compound, case, theory, remark, result
"wz-CdS (P6_3mc) with 2.78% In substitution on the Cd sublattice, 5.5×10²⁰ cm⁻³", "periodic array of neutral dopants, at the undoped r2SCAN+rVV10 lattice, no spin-orbit coupling", TASK on r2SCAN geometries, the same calculation in HSE06 missed its lab check, Fermi level above the valence band edge 3.381 eV; rise of the absorption edge 0.742 eV
R3m InGaZnO4 with Ge substituted for 4% of the Ga atoms (4.9×10²⁰ cm⁻³), "crystal with Ga and Zn in separate layers, periodic array of neutral dopants, at the undoped r2SCAN lattice, no spin-orbit coupling", TASK on r2SCAN geometries, the same calculation in HSE06 missed its lab check, Fermi level above the valence band edge 3.321 eV; rise of the absorption edge 0.659 eV; optical effective mass of the electrons 0.366 m_e; unscreened plasma energy 1.36 eV
"Se-substituted GaP (F-43m, P-site dopant fraction 6.25%, dopant concentration 1.5×10²¹ cm⁻³)", "periodic array of neutral dopants, at the undoped r2SCAN lattice, no spin-orbit coupling", HSE06 on r2SCAN geometries, this method missed its lab check; the sampled k-points may miss some valleys, Fermi level above the valence band edge 2.579 eV; optical effective mass of the electrons 0.405 m_e; unscreened plasma energy 2.29 eV
rutile GeO2 (P42/mnm) with Ta on 6.25% of the Ge sites (2.2×10²¹ cm⁻³), "periodic array of neutral dopants, at the undoped r2SCAN lattice, no spin-orbit coupling", r2SCAN, "the same calculation in HSE06 missed its lab check; dopant states pin the Fermi level, so the carrier count is an estimate", Fermi level above the valence band edge 3.129 eV; rise of the absorption edge 0.734 eV
"Sn-substituted AlP (F-43m, Al-site dopant fraction 6.25%, dopant concentration 1.5×10²¹ cm⁻³)", "periodic array of neutral dopants, at the undoped r2SCAN lattice, no spin-orbit coupling", LAK on r2SCAN geometries, the same calculation in HSE06 missed its lab check; the Fermi level is uncertain, Fermi level above the valence band edge 2.782 eV
"bromine-doped cubic-phase ZnS (F-43m) (Br on 3.12% of S sites, 8.0×10²⁰ Br atoms per cm³)", "periodic array of neutral dopants, at the undoped r2SCAN lattice, no spin-orbit coupling", LAK on r2SCAN geometries, the same calculation in HSE06 missed its lab check; the Fermi level is uncertain; the sampled k-points may miss some valleys, Fermi level above the valence band edge 4.097 eV; rise of the absorption edge 1.023 eV
wurtzite CdS (P63mc) with Al on 6.25% of the Cd sites (1.2×10²¹ cm⁻³), "periodic array of neutral dopants, at the undoped r2SCAN+rVV10 lattice, no spin-orbit coupling", LAK on r2SCAN geometries, the same calculation in HSE06 missed its lab check; the Fermi level is uncertain, Fermi level above the valence band edge 3.172 eV; rise of the absorption edge 1.406 eV
GaAlAs2 (space group P-4m2) in which S replaces 3.12% of the As atoms (6.8×10²⁰ cm⁻³), "ordered alloy, periodic array of neutral dopants, at the undoped r2SCAN lattice, no spin-orbit coupling", LAK on r2SCAN geometries, the same calculation in HSE06 missed its lab check; the sampled k-points may miss some valleys, Fermi level above the valence band edge 2.206 eV; rise of the absorption edge 0.257 eV; optical effective mass of the electrons 0.361 m_e; unscreened plasma energy 1.62 eV
cubic SrTiO3 (Pm-3m) with a 2.08% H fraction on the O sublattice (1.0×10²¹ cm⁻³), "periodic array of neutral dopants, at the undoped r2SCAN lattice, no spin-orbit coupling", HSE06 on r2SCAN geometries, this method missed its lab check, Fermi level above the valence band edge 3.601 eV; optical effective mass of the electrons 0.712 m_e; unscreened plasma energy 1.42 eV
P6_3mc ZnO with a substitutional Ti_Zn concentration of 5.9×10²⁰ cm⁻³ (1.39% of Zn sites), "periodic array of neutral dopants, at the undoped r2SCAN lattice, no spin-orbit coupling", TASK on r2SCAN geometries, the same calculation in HSE06 missed its lab check; the Fermi level is uncertain, Fermi level above the valence band edge 3.148 eV; rise of the absorption edge 1.223 eV
cubic SrTiO3 (Pm-3m) with H on 1.23% of the O sites (6.2×10²⁰ cm⁻³), "periodic array of neutral dopants, at the undoped r2SCAN lattice, no spin-orbit coupling", r2SCAN, the same calculation in HSE06 missed its lab check, Fermi level above the valence band edge 2.481 eV; optical effective mass of the electrons 0.749 m_e; unscreened plasma energy 1.07 eV
"aluminum-doped cubic-phase ZnS (F-43m) (Al on 3.12% of Zn sites, 8.0×10²⁰ Al atoms per cm³)", "periodic array of neutral dopants, at the undoped r2SCAN lattice, no spin-orbit coupling", LAK on r2SCAN geometries, the same calculation in HSE06 missed its lab check; the Fermi level is uncertain; the sampled k-points may miss some valleys, Fermi level above the valence band edge 4.122 eV; rise of the absorption edge 1.048 eV
F-43m CdTe containing 4.5×10²⁰ cm⁻³ of Br_Te defects (3.12% of Te sites), "periodic array of neutral dopants, at the undoped r2SCAN+rVV10 lattice, no spin-orbit coupling", TASK on r2SCAN geometries, the same calculation in HSE06 missed its lab check; the Fermi level is uncertain; the sampled k-points may miss some valleys, Fermi level above the valence band edge 2.776 eV; rise of the absorption edge 0.904 eV
GaAlAs2 (P-4m2) with Si on 12.5% of the Al sites (1.4×10²¹ cm⁻³), "ordered alloy, periodic array of neutral dopants, at the undoped r2SCAN lattice, no spin-orbit coupling", LAK on r2SCAN geometries, the same calculation in HSE06 missed its lab check; the sampled k-points may miss some valleys, Fermi level above the valence band edge 2.226 eV; rise of the absorption edge 0.292 eV; optical effective mass of the electrons 0.395 m_e; unscreened plasma energy 2.19 eV
AlSb (F-43m) with Te on 1.56% of the Sb sites (2.7×10²⁰ cm⁻³), "periodic array of neutral dopants, at the undoped r2SCAN+rVV10 lattice, no spin-orbit coupling", TASK on r2SCAN geometries, the same calculation in HSE06 missed its lab check, Fermi level above the valence band edge 2.171 eV; optical effective mass of the electrons 0.383 m_e; unscreened plasma energy 0.982 eV